According to DFT (r2SCAN), substitutional N on an O site with added F near the amorphous HfO2/amorphous In2O3 interface (in the amorphous In2O3, 2.3 Å away from interface 1) (remark: one site in one model; one charge is only metastable; the glass itself may hold the carrier; includes a wider rearrangement of the stack; its depth differs with its charge; the same calculation in HSE06 missed its lab check) has a (+5/+4) charge transition level above the VBM of amorphous In2O3 of -0.30 eV.